First-principles data

The (0001) surface of TaSn2 (P6222) (9.8 Å film) was studied in r2SCAN+SOC (remark: doubtful: it includes the strain energy of another functional's geometry), where its surface energy equals 1.27 J/m².
Within PET-MAD-S 1.6 (machine-learned potential), a Zr$_{2}$TiGe$_{2}$(100) slab (P4/mbm) (10.4 Å film) is found to have a surface energy of 2.31 J/m².
Within r²SCAN, a Ba$_{4}$AsSe$_{2}$(110) slab (Cmcm) (8.7 Å film) is found to have a surface energy of 0.46 J/m².
The (100) surface of B5P2AsSb2 (C2) (11.5 Å film) was studied in SCAN (remark: doubtful: it includes the strain energy of another functional's geometry), where its surface energy equals 1.96 J/m².
Within MACE-MPA-0 (machine-learned potential), a Ta$_{8}$Au(110) slab (I4/mmm) (20.4 Å film) is found to have a surface energy of 2.64 J/m².
Within MACE-MPA-0 (machine-learned potential), the (11-20) surface of Au2AgInSb (P3m1) (8.6 Å film) is found to have a surface energy of 0.44 J/m².
a Ru$_{3}$PtGeSi$_{3}$(110) slab (P4mm) (6.3 Å film) was studied in GGA-PBEsol, where its surface energy equals 1.27 J/m².
The (100) surface of Nb2Pd (Fmmm) (5.4 Å film) was studied in HISS+SOC (remark: doubtful: it includes the strain energy of another functional's geometry), where its surface energy equals 2.40 J/m².
Within HISS+SOC, a TiTaZnC(11$\bar{2}$0) slab (R3m) (4.6 Å film) (remark: doubtful: it includes the strain energy of another functional's geometry) is found to have a surface energy of 2.68 J/m².
a LaNiCu$_{2}$(11$\bar{2}$0) slab (R3m) (6.2 Å film) was studied in GGA-PBEsol, where its surface energy equals 1.41 J/m².
a NaCd$_{2}$InS$_{4}$(100) slab (I$\bar{4}$2m) (9.0 Å film) was studied in HSE, where its surface energy equals 0.56 J/m².
Within r²SCAN, the (100) surface of Sr2AlBiO6 (I4/m) (11.1 Å film) is found to have a surface energy of 1.28 J/m².